1. amorphous SiO2 with a methylated surface, used as a model of SiOCH, having 2.8 Si-CH3 and 1.4 OH per square nanometer, reaction O-[C3H9Si]* + Al(iBu)3 → O-Al(iBu)2* + [C3H9Si]iBu (Al(iBu)3 = triisobutylaluminium) at a full inhibitor layer of (dimethylamino)trimethylsilane (bound by SiMe3(NMe2) + H* → SiC3H9* + C2H7N; 0.7 per nm²), at a gas pressure of 10 Pa, in a 1.45 nm² simulation cell: transition-state theory on rev-vdW-DF2//r2SCAN+rVV10 (remark: not checked against measurements; one patch of a glass that a learned potential made; the slab may have a lower form; with estimated vibrations) log10 of the net turnover frequency in s⁻¹ at 150 °C, neglecting competing reactions -18.1, log10 of the net turnover frequency in s⁻¹ at 250 °C, neglecting competing reactions -15.4, log10 of the net turnover frequency in s⁻¹ at 350 °C, neglecting competing reactions -13.5
2. β-Si3N4(0001) with 6.0 Si-H and 6.0 NH per nm², reaction N-H* + HfCp(NMe2)3 → N-Hf(C5H5)(NMe2)2* + HNMe2 (HfCp(NMe2)3 = (cyclopentadienyl)tris(dimethylamido)hafnium), 1.50 nm² cell: ωB97M-V//r2SCAN+rVV10 (remark: not checked against measurements; the gaseous product is hardly bound there) reaction energy with the products still adsorbed, referenced to the separated reactants 0.30 eV
3. bare W(110), reaction Mo(cht)(CO)3 → C10H7MoO3* + H* (by C-H scission; Mo(cht)(CO)3 = tricarbonyl(cycloheptatriene)molybdenum) at a full inhibitor layer of pyridine (bound by pyridine → C5H4N* + ½ H2; 4.7 per nm²), 1.48 nm² cell, gas at 10 Pa: transition-state theory on r2SCAN+rVV10 (remark: not checked against measurements; the inhibitors move aside, over an unknown barrier; the reference layer relaxed to a lower form; with estimated vibrations) log10(A / s⁻¹) for the reaction from the adsorbed state at 250 °C 9.4, base-10 logarithm of the unimolecular rate constant from the adsorbed state in s⁻¹ at 250 °C -16.0
4. bare Cu(111) surface, reaction Ru(dmpd)2 → C14H21Ru* + H* (by C-H scission; Ru(dmpd)2 = bis(2,4-dimethylpentadienyl)ruthenium) at a full inhibitor layer of aniline (bound by aniline → C6H6N* + ½ H2; 5.4 per nm²), less one molecule per cell,, at a gas pressure of 10 Pa, in a 1.48 nm² simulation cell: transition-state theory on optB88-vdW//r2SCAN+rVV10 (remark: not checked against measurements; a product has no bond to the surface, and might desorb; with estimated vibrations) log10 k_r (reverse reaction, k_r in s⁻¹) at 250 °C -3.2
5. amorphous HfO2 with 6.7 OH per 100 Å² of surface, HfCl4 adsorbed on a full inhibitor layer of 1,2,4-triazole (bound by triazole + OH* → C2H2N3* + H2O; 4.2 per nm²), at a gas pressure of 10 Pa, in a 1.19 nm² simulation cell: transition-state theory on ωB97M-V//r2SCAN+rVV10 (remark: not checked against measurements; one patch of a glass that a learned potential made; with estimated vibrations) log10 of the equilibrium fractional coverage by the intact molecule at 250 °C, ignoring reactions -0.1
6. amorphous MoO3 with 4.1 OH/nm² (model of the native oxide on Mo), tricarbonyl(trimethylenemethane)ruthenium adsorbed on a full inhibitor layer of bis(dimethylamino)dimethylsilane (bound by SiMe2(NMe2)2 + H* → SiC4H12N* + C2H7N; 2.0 per nm²), less one molecule per cell,, 1.46 nm² supercell: transition-state theory on optB88-vdW//r2SCAN+rVV10 (remark: not checked against measurements; one patch of a glass that a learned potential made; the reference layer relaxed to a lower form; with estimated vibrations) Arrhenius parameter E_a of molecular desorption at 250 °C 1.04 eV, 150 °C rate constant for desorption as the intact molecule, as log10(k/s⁻¹) 5.2, 250 °C rate constant for desorption as the intact molecule, as log10(k/s⁻¹) 7.6, 350 °C rate constant for desorption as the intact molecule, as log10(k/s⁻¹) 9.1
7. Co native oxide surface model: wurtzite CoO(0001), 5.7 OH/nm², all bridging, reaction O-[C3H9Si]* + HfCl4 → O-HfCl3* + [C3H9Si]Cl at a full inhibitor layer of (dimethylamino)trimethylsilane (bound by SiMe3(NMe2) + H* → SiC3H9* + C2H7N; 2.8 per nm²), less one molecule per cell,, at a gas pressure of 10 Pa, in a 1.40 nm² simulation cell: transition-state theory on r2SCAN+rVV10 (remark: not checked against measurements; a higher saddle may lie on the way; from a constrained structure, not a true saddle; with estimated vibrations) log10 of the net turnover frequency in s⁻¹ at 150 °C, neglecting competing reactions -15.4, log10 of the net turnover frequency in s⁻¹ at 250 °C, neglecting competing reactions -9.9, log10 of the net turnover frequency in s⁻¹ at 350 °C, neglecting competing reactions -6.2
8. bare Co(0001) surface, H2O adsorbed on a full inhibitor layer of (dimethylamino)trimethylsilane (bound by SiMe3(NMe2) → SiC5H14N* + ½ H2; 2.0 per nm²), 1.47 nm² supercell: optB88-vdW//r2SCAN+rVV10 (remark: r2SCAN+rVV10 missed its lab check on layers' densities and losses) molecular E_ads, negative for exothermic adsorption -0.45 eV